When interstitial O at the coincidence interface of tetragonal MoSi2(110) with bcc Ta(110) (one solute atom per 1.06 nm², matched at 3:7 surface cells, rotated by 24.7°, Ta strained by 1.4% and -3.1%) is calculated with DFT (PBEsol) (remark: the same calculation in r2SCAN missed its lab check; an idealized interface, with no sites tried inside the Ta; the conductor would break within itself first), the Rice-Wang change in the work of separation per solute atom (negative if embrittling) (solute on the MoSi2 fracture surface) is 0.31 eV. We ran rev-vdW-DF2 on *CH3CH → *CH3 + *CH on β-Mo2N(001) (Mo/N-terminated) and found that its C-C distance in the transition state (breaking bond) is 1.96 Å, its magnitude of the transition state's imaginary frequency (rigid slab) is 546 cm-1, its net Bader charge on the adsorbate in the transition state is -0.91 e and its zero-point correction to the forward barrier is -0.04 eV. We ran r2SCAN meta-GGA on Ag at the Σ19 (116)[1-10] symmetric tilt grain boundary in bcc Mo (1 solute atom per 0.61 nm²) (remark: this method missed its lab check) and found that its segregation energy from a substitutional site in bulk Mo (negative if bound) (most stable site) is -1.33 eV. We ran TASK on r2SCAN geometries on ZnO (P63mc) with B on 6.25% of the Zn sites (2.6×10²¹ cm⁻³) (periodic array of neutral dopants, at the undoped r2SCAN lattice, no spin-orbit coupling) (remark: not checked against measurements; the mass is rough, as the band is strongly mixed) and found that its band velocity relative to the undoped band's (corrected for the array's band folding, at the Fermi surface) is 0.82.